First-principles data

According to scalar-relativistic Hartree-Fock, the Ar–Ni pair (neutral atoms, isolated) (lowest-lying state found, central collision (b = 0), energy in the centre-of-mass frame) (remark: not checked against measurements) has an apsis of the collision at 1000 eV of 0.4951 Å and an apsis of the collision at 3000 eV of 0.330 Å.
At the scalar-relativistic PBE0 level, the Cd–Xe pair (neutral atoms, isolated) (lowest-lying state found, central collision (b = 0), energy in the centre-of-mass frame) (remark: not checked against measurements) shows an apsis of the collision at 1000 eV of 0.734 Å and an apsis of the collision at 3000 eV of 0.529 Å.